Computed values

1. orthorhombic CaRh₃Si₂ (Imma), (101)-oriented surface: DFT-r2SCAN work function 4.39 eV
2. tetragonal Zr₃P (P4₂/n), (111)-oriented surface: DFT-r2SCAN work function 3.59 eV
3. hexagonal CoGa₂Al₆ (P6̄2m), (101̄0)-oriented surface, spin polarization neglected: DFT-r2SCAN work function 4.32 eV
4. tetragonal Mo₂RuB₂ (P4/mbm), (201)-oriented surface: DFT-r2SCAN work function 4.73 eV
5. tetragonal FeZn (P4/nmm), (001)-oriented surface: DFT-r2SCAN work function 4.10 eV
6. tetragonal CaYNiGa₃ (P4̄m2), (001)-oriented surface, spin polarization neglected: DFT-r2SCAN work function 2.54 eV
7. cubic CoAl₂ (Fm3̄m), (110)-oriented surface, spin polarization neglected: DFT-r2SCAN work function 4.49 eV
8. trigonal NiIr₂O₆ (P321), (101̄0)-oriented surface: DFT-r2SCAN work function 6.11 eV
9. B2 FeCo (Pm3̄m), (210)-oriented surface: r2SCAN+rVV10 work function 4.42 eV
10. orthorhombic Ba₂Pt₃ (Cmce), (021)-oriented surface: r2SCAN+rVV10 work function 2.05 eV
11. C49 TiSi2 (Cmcm), (111) surface: DFT-PBEsol work function 4.32 eV; vs measured: TiSi2 (Fddd): work function = 3.95 eV
12. orthorhombic Zr₃Ni₂Si₃ (Pnma), (102)-oriented surface, spin polarization neglected: DFT-r2SCAN work function 3.64 eV
13. rhombohedral Au₂Ti₆N₅ (R3̄m), (0001)-oriented surface: DFT-r2SCAN work function 4.22 eV
14. NiPd3Si4 (P21/m), (011) surface, no spin: DFT-r2SCAN work function 4.66 eV
15. monoclinic In₅Te₆ (C2/m), (131)-oriented surface: r2SCAN+rVV10 work function 4.69 eV
16. orthorhombic Hf₆ReZn₅ (Cmmm), (132)-oriented surface: DFT-PBEsol work function 4.39 eV